formula	space group	method	result	experiment
gallium orthophosphate	No. 82	r²SCAN	density 3.066 g/cm³; mean distance to the nearest neighbour 1.582 Å; lattice constant a 4.906 Å; lattice constant c 7.413 Å; mean distance from the Ga site to its 4 nearest neighbours 1.822 Å	GaPO4 (trigonal (quartz form), P3121): density 3.54 g/cm³ (X-ray density)
ordered Al0.8Ga0.2N	No. 160	PBEsol	density 3.858 g/cm³; mean distance to the nearest neighbour 1.898 Å; lattice constant a 3.113 Å; lattice constant c 38.12 Å; mean distance from the Al site to its 4 nearest neighbours 1.900 Å	-
NaBaZrNbO6	No. 216	LDA	density 5.519 g/cm³; mean distance to the nearest neighbour 2.162 Å; lattice constant a 8.093 Å; mean distance from the Ba site to its 12 nearest neighbours 2.862 Å	-
Pd3Co3Si2	Pmmm	PBEsol	density 9.400 g/cm³; mean distance to the nearest neighbour 2.520 Å; lattice constant a 3.624 Å; lattice constant b 3.654 Å; lattice constant c 7.368 Å; mean distance from the Co site to its 12 nearest neighbours 2.568 Å	-
CdHgI4	C2/m	PBE+D3(BJ)	density 6.324 g/cm³; mean distance to the nearest neighbour 3.008 Å; lattice constant a 13.86 Å; lattice constant b 4.268 Å; lattice constant c 7.403 Å; β of the conventional cell 100.1 °	-
potassium lanthanum fluoride	No. 187	PBEsol	density 5.167 g/cm³; mean distance to the nearest neighbour 2.395 Å; lattice constant a 4.154 Å; lattice constant c 5.462 Å; mean distance from the K site to its 3 nearest neighbours 2.398 Å	-
rock-salt zirconium monocarbide	No. 225	PBE	density 6.553 g/cm³; mean distance to the nearest neighbour 2.356 Å; lattice constant a 4.712 Å; mean distance from the Zr site to its 6 nearest neighbours 2.356 Å	density 6.7 g/cm³ (fcc), a = 4.68 Å (fcc)
ordered WS1.5Se0.5	No. 31	r2SCAN+D3(BJ)	density 8.069 g/cm³; mean distance to the nearest neighbour 2.424 Å; lattice constant a 3.201 Å; lattice constant b 5.539 Å; lattice constant c 12.60 Å	-